* the reaction AlH3(N(CH3)3)* → AlH2(N(CH3)3)* + H* on Al-terminated Al3Ta(110) precovered with 7.2 CH3 per nm², 1.4 nm² cell: harmonic transition-state theory on optB88-vdW//rev-vdW-DF2 (remark: the same calculation in rev-vdW-DF2 missed its lab check on clean surfaces' barriers; the layer has a lower arrangement that the search missed; any barrier to entering the layer is left out; only an estimate, as no saddle converged; may be too fast, as any rise to the separated fragments isn't counted) log10 of the unblocked reaction probability per gas-surface encounter at 300 °C (no blocking by the layer) 0.0
* O_i near the a-HfO₂/a-InGaZn₄O₇ interface, 0.1 Å into the amorphous InGaZn4O7 from interface 2, bonded to 2 O at charge +2, bonded to 1 Ga + 1 Hf + 1 Zn at charge -2: TASK (remark: one site in one model; the same calculation in HSE06 missed its lab check) thermodynamic charge-state transition energy (+1/0) measured from the valence band top of amorphous InGaZn₄O₇ 1.11 eV
* a-In–Ga–Zn–O with cation ratio In:Ga:Zn = 1:4:1, H atom (of a hydroxyl; nearest O at 0.967 and 2.57 Å; its O has Ga at 1.93 Å (which has 5 O), In at 2.30 Å (6 O)) at interstitial H (charge +1; as a hydroxyl; nearest metals Ga at 2.4 Å, In at 2.8 Å, Ga at 2.8 Å, Ga at 3.0 Å and In at 3.1 Å): LAK on r2SCAN geometries (remark: such values missed their lab check, which had only other elements; a learned potential made the glass) quadrupolar coupling C_Q(²H) 0.300 MHz, asymmetry parameter η of the electric field gradient tensor 0.07
* Al(iPr-amd) adsorbed on Al/Cu-terminated θ-CuAl2(101), iPr-amd: N,N'-diisopropylacetamidinate: rev-vdW-DF2 shortest adsorbate-to-substrate Al–Cu bond distance 2.54 Å, shortest Al(adsorbate)–Al(surface) bond length 2.75 Å, Al–C bond length in the adsorbate 2.38 Å, longest C-C bond length in the adsorbate 1.53 Å, length of the longest Al-N bond within the adsorbed species 1.95 Å, length of the longest C-N bond within the adsorbed species 1.46 Å